| compound | case | functional | remark | segregation energy from the film's middle (negative if favorable) [eV per Hf] |
|---|---|---|---|---|
| isolated slab of 6 cation layers cleaved from bulk rutile GeO$_2$ (P42/mnm) along the (110) plane | 2x1 cell, bare film, Hf-doped at 1 Ge sites, cell area 36 Å², dopants at the surface cation sites | r²SCAN+rVV10 | this method missed its lab check | -0.227 |